Calculated properties

With LAK on r²SCAN geometries, we obtain for a Zn atom (neighbours O at 1.90, 1.98, 2.02 and 2.06 Å; nearest metal Zn at 3.05 Å; 2.55 Å from the defect) at interstitial H (charge +1; as a hydroxyl; nearest metals Zn at 2.5 Å, Zn at 2.6 Å, In at 2.8 Å, Zn at 2.8 Å and Zn at 2.9 Å) in non-crystalline In–Ga–Zn oxide with [In]:[Ga]:[Zn] = 1:1:2 (remark: such values missed their lab check; a learned potential made the glass; the sign means little, as η is near 1) a quadrupole coupling C_Q of ⁶⁷Zn of 16.1 MHz and a field-gradient asymmetry η of 0.89.
Calculations on a Zn atom (bonded to 4 O at 1.89 to 2.03 Å) (the higher in coupling of 2 such) in amorphous In-Ga-Zn oxide (In:Ga:Zn = 1:3:6) (defect-free, quenched sample 3) with LAK on r²SCAN geometries (remark: such values missed their lab check; a learned potential made the glass) yield a quadrupole coupling C_Q of ⁶⁷Zn of -19.6 MHz.
With DFT-r2SCAN, we obtain for a Zn atom (neighbours O at 1.95, 1.98 and 1.99 Å; H at 1.64 Å; nearest metal Zn at 2.77 Å; 1.64 Å from the defect) at an O vacancy holding two H (charge 0; as two H on metals; the missing O was bonded to 1 In and 3 Zn; nearest metals Zn at 1.9 Å, Zn at 2.1 Å, Zn at 2.2 Å, In at 2.3 Å and Zn at 3.0 Å) in non-crystalline In-Zn oxide of metal composition In:Zn = 1:3 (remark: such values missed their lab check; a learned potential made the glass) a quadrupole coupling C_Q of ⁶⁷Zn of -14.0 MHz and a field-gradient asymmetry η of 0.22.
With HSE06 on r²SCAN geometries, we obtain for a Zn atom (bonded to 4 O; 3.53 Å from the defect) at interstitial H (charge -1; as H on metal; nearest metals Ga at 1.6 Å, Ga at 2.0 Å, In at 2.6 Å, Zn at 3.5 Å and Zn at 3.5 Å) in non-crystalline InGaZnO4 formed by cooling at 270 kelvin per picosecond (remark: such values missed their lab check; a learned potential made the glass; usually not the lowest form at this charge) a quadrupole coupling C_Q of ⁶⁷Zn of -22.0 MHz.
Calculations on a Zn atom (bonded to 4 O at 1.91 to 2.28 Å) in amorphous In-Zn oxide (In:Zn = 1:2) (defect-free, quenched sample 1) with r²SCAN with semicore states (remark: such values missed their lab check; a learned potential made the glass) yield a quadrupole coupling C_Q of ⁶⁷Zn of 53.6 MHz.
With r²SCAN with semicore states, we obtain for a Zn atom (bonded to 4 O at 1.88 to 2.27 Å) in non-crystalline In–Ga–Zn oxide with [In]:[Ga]:[Zn] = 1:3:2 (defect-free, quenched sample 2) (remark: such values missed their lab check; a learned potential made the glass) a quadrupole coupling C_Q of ⁶⁷Zn of 52.0 MHz.
Calculations on a Zn atom (neighbours O at 1.97, 2.04, 2.06 and 2.25 Å; H at 1.66 Å; nearest metal Zn at 2.98 Å; 1.66 Å from the defect) at interstitial H (charge -1; as H on metal; nearest metals Zn at 1.7 Å, Ga at 1.7 Å, Zn at 2.8 Å, Zn at 2.9 Å and Ga at 3.1 Å) in non-crystalline In–Ga–Zn oxide with [In]:[Ga]:[Zn] = 5:1:3 with LAK on r²SCAN geometries (remark: such values missed their lab check; a learned potential made the glass; usually not the lowest form at this charge; includes a lasting rearrangement of the glass) yield a quadrupole coupling C_Q of ⁶⁷Zn of -13.9 MHz and a field-gradient asymmetry η of 0.72.
With DFT-r2SCAN, we obtain for a Zn atom (bonded to 4 O; to 3 O without the defect; 2.38 Å from the defect) at interstitial H (charge -1; as a hydroxyl; nearest metals Zn at 2.4 Å, Ga at 2.5 Å, In at 2.7 Å, In at 2.7 Å and In at 2.7 Å) in non-crystalline In–Ga–Zn oxide with [In]:[Ga]:[Zn] = 2:1:3 (remark: such values missed their lab check; a learned potential made the glass; metals trap two of the electrons, and in HSE06 such forms are almost never as stable as charge +1; includes a lasting rearrangement of the glass) a quadrupole coupling C_Q of ⁶⁷Zn of -12.8 MHz and a field-gradient asymmetry η of 0.66.